Simulation summary

Compound	Symmetry	Case	Theory	Remark	Result
nitrogen incorporated in place of oxygen in the amorphous InGaZnO<sub>4</sub> network	-	at an O site originally bonded to Ga at 1.84 Å, Zn at 1.96 Å, In at 2.19 Å, Fermi level at the conduction band minimum, against ½N2 and ½O2	r²SCAN	a learned potential made the glass; not checked against measurements, and a related check on crystals missed; one site in one model; includes a lasting rearrangement of the glass	formation energy in charge state +1 5.42 eV; formation energy in charge state -1 4.23 eV
ion-pair production in the gas phase (e + MoO(OH) → Mo(OH)⁺ + O⁻ + e)	-	-	PBE0-D3(BJ)//ωB97X-D3(BJ)	not checked against measurements	thermochemical threshold at 0 K 12.60 eV
the reaction Ir(EtCp)(cod)* → Ir(cyclo[CCH2CH2CHCHCH2CH2CH])(EtCp)* + H* on Si-terminated IrSi(011) (axes b < a < c)	-	cod: 1,5-cyclooctadiene	harmonic transition-state theory on rev-vdW-DF2	this method missed its lab check on barriers; the barrier may be too low, as DFT didn't follow the whole path; the barrier may be far too high, as the path may not begin at the reactant's lowest pose	log10 of the forward rate constant in s⁻¹ at 200 °C 10.3; log10 of the forward rate constant in s⁻¹ at 300 °C 10.8; log10 of the forward rate constant in s⁻¹ at 400 °C 11.1; log10(k<sub>rev</sub>/s⁻¹) at 300 °C, per site at unit coverages 3.6; log10 of the reactive sticking coefficient at 300 °C 0.0
Al<sub>2</sub>Cu	I4/mcm	Pt dissolved, rich limits set by the pure elements or spontaneous vacancies, ignoring other compounds	r²SCAN	this method missed its lab check; this route is in doubt	activation energy for Al-vacancy-mediated diffusion at equilibrium under Cu-rich conditions, referenced to the most stable site 2.42 eV; equilibrium activation energy Q for diffusion via Al vacancies in the Al-rich limit, measured from its lowest-energy site 3.38 eV
AlAs	F-43m	embedded four-layer slab with hexagonal stacking on (111), both faces together, repeated every 53 Å	HSE06 on r2SCAN geometries	not checked against measurements; a shift away from the gap comes only from the repetition	theoretical narrowing of the energy gap E<sub>g</sub> 0.019 eV; valence band maximum relative to that of the perfect crystal 0.058 eV; conduction band minimum relative to that of the pristine bulk 0.039 eV
antiparallel-stacked bilayer HfSe<sub>2</sub> (AbC CbA)	-	under a vertical pressure of 8 GPa, sites lettered from the bottom, anions in capitals	DFT-LDA	not checked against measurements	relative stacking energy (enthalpy) with AbC AcB set to zero 327.54 meV per unit cell; perpendicular distance between facing atomic planes of neighbouring layers 2.968 Å
Al<sub>2</sub>SiO<sub>5</sub> layer on the (0001) surface of GaN	-	model's 11 Al atoms bonded to five O in the amorphous Al2SiO5 in a stack	PBEsol on HSE06 geometries	atoms' shifts narrowly missed their lab check; one small model of the interface; the frozen core made Al's shifts 12% off in test molecules	mean initial-state Al 2p binding energy shift relative to the average in the amorphous Al<sub>2</sub>SiO<sub>5</sub> interior -0.01 eV; initial-state Al 2p XPS shift (minimum, referenced to the average peak position inside the amorphous Al<sub>2</sub>SiO<sub>5</sub> film) -0.60 eV; maximum initial-state Al 2p core-level shift relative to the mean line inside the amorphous Al<sub>2</sub>SiO<sub>5</sub> 0.44 eV
α-cristobalite SiO<sub>2</sub>(101) with 4.9 Q³ silanols/nm²	-	surface O atom (bonded to H and Si, and to Al of the adsorbate; donating an H bond to O; 0.1 Å below the adsorbate-free surface's top heavy atom) beside intact adsorbed AlMe2Cl, coverage 0.61 per nm²	HSE06 ΔSCF on r2SCAN+rVV10 geometries	its lab check passed, but had no case like this	O 1s binding energy (referenced to the vacuum level of the adsorbate-free surface, calibrated to one measured line) 539.60 eV; O 1s relative binding energy (substrate line set to zero) 1.65 eV
H2 adsorbed on Mo(321) precovered with 7.2 C per nm²	-	1.11 nm² cell	rev-vdW-DF2	this method missed its lab check on clean surfaces; the surface itself rearranges	adsorption energy (negative values indicate binding) -0.50 eV
Hf(NEtMe)4 adsorbed on bare α-Al2O3(0001)	-	coverage 0.73 per nm², intact	rev-vdW-DF2//r2SCAN+rVV10	not checked against measurements	E<sub>ads</sub> (negative for stable adsorption) -5.40 eV
OZn	-	N<sub>O</sub>-Zn<sub>i</sub> pair, charge +2, spin 1/2, about C1 symmetry, nucleus: Zn with 4 O at 1.92 to 2.26 Å, 1 N at 2.11 Å and 5 Zn at 2.48 to 2.65 Å, part of the defect, 2.11 Å from the atom with the most spin	PBEsol on HSE06 geometries	-	net spin within the atom's Voronoi cell 0.003 electrons
the reaction Rh(hfac)* + O* → Rh* + CF3C(O)2CHC(CF3)O* on Rh(211)	-	hfac: hexafluoroacetylacetonate	harmonic transition-state theory on RPBE//rev-vdW-DF2	-	base-10 logarithm of the per-site forward rate constant in s⁻¹ at 200 °C and unit coverages -7.6; base-10 logarithm of the per-site forward rate constant in s⁻¹ at 300 °C and unit coverages -4.0; base-10 logarithm of the per-site forward rate constant in s⁻¹ at 400 °C and unit coverages -1.5; log10(k<sub>rev</sub>/s⁻¹) at 300 °C, per site at unit coverages 10.7
In-Ga-Zn oxide (amorphous, 1:3:6 metal atomic ratio)	-	O atom (neighbours Zn at 1.90 Å (which has 4 O), Zn at 2.01 Å (4 O), Zn at 2.06 Å (5 O), In at 2.14 Å (5 O); 5.07 Å from the defect) at interstitial H (charge 0; as H on metal; nearest metals Zn at 1.7 Å, Zn at 1.7 Å, Zn at 2.8 Å, Zn at 3.0 Å and Zn at 3.1 Å)	r²SCAN	a learned potential made the glass; the structure isn't a minimum in HSE06; this form is never the stable one in HSE06	A<sub>iso</sub>(¹⁷O) -13.2 MHz; smallest-magnitude principal value of the ¹⁷O hyperfine tensor 3.2 MHz; principal ¹⁷O hyperfine coupling constant of intermediate magnitude 3.5 MHz; largest-magnitude principal value of the ¹⁷O hyperfine tensor -46.2 MHz
gaseous NbF2⁻	-	triplet, anion of: niobium difluoride	ωB97X-D3(BJ)	-	net Hirshfeld charge on the Nb atom -0.26 e; q<sub>Hirshfeld</sub> per F atom -0.37 e; net Hirshfeld spin population at the Nb site 2.00; Hirshfeld ρ<sub>s</sub> per F atom 0.00
e + SiO(OH)<sub>2</sub> → OH + SiO(OH)+ + 2e (dissociative ionization, gas phase)	-	-	PBE0-D3(BJ)//ωB97X-D3(BJ)	not checked against measurements	thermochemical threshold at 0 K 14.48 eV
NH<sub>2</sub> adsorption on Si(100)-2×1 with a single Cl on each atom of every dimer	-	coverage 0.85 per nm², intact	r2SCAN+rVV10	not checked against measurements; at best metastable, as a reacted form is lower in r2SCAN+rVV10; a bond of the surface opens	E<sub>ads</sub> (negative for stable adsorption) -1.74 eV